[PBEsol] ZrMoWO8 [Cm], +1.5% uniaxial strain along [010], other dimensions held (remark: doubtful): hole effective mass (harmonic mean over directions) = 3.681 mₑ
[r²SCAN] Cs2Rb2AgAuP2 [No. 5], +1.2% [010]/[100] shear strain: hole effective mass (harmonic mean over directions) = 1.726 mₑ, total energy per atom referenced to zero strain = 0.052 meV/atom, σ_shear = 0.037 GPa
[vdW-DF3-opt1] C4Cl6 [No. 12], at p = 6 GPa: hole effective mass (harmonic mean over directions) = 1.009 mₑ
[r²SCAN] ordered Al0.75Ga0.25O [No. 5], under biaxial strain of -2% in the (001) plane: hole effective mass (harmonic mean over directions) = 1.058 mₑ, 50th-percentile optical transition energy = 7.587 eV, total energy per atom referenced to zero strain = 11.16 meV/atom, avg. in-plane stress (+ = tension) = -6.931 GPa
[HSE06] Mg2PbCl6 [No. 162], under biaxial strain of +1.5% in the (0001) plane (remark: doubtful): hole effective mass (harmonic mean over directions) = 0.972 mₑ
[GLLB-SC] Pb2AlNbO6 [No. 225], +2.4% strain applied along the [110] axis: hole effective mass (harmonic mean over directions) = 0.467 mₑ
[r²SCAN] SrGaSiH [No. 156], (10-10) biaxial strain, ε_∥ = +2.4%, ε_⊥ = 0 (remark: doubtful: two programs disagree under PBEsol): hole effective mass (harmonic mean over directions) = 0.200 mₑ
[AM05] beta-SiC, under biaxial strain of -1% in the (111) plane: hole effective mass (harmonic mean over directions) = 0.510 mₑ, total energy per atom referenced to zero strain = 4.084 meV/atom, avg. in-plane stress (+ = tension) = -6.187 GPa [observed: unstrained SiC (3C, F-43m): hole mass 0.45 m_e]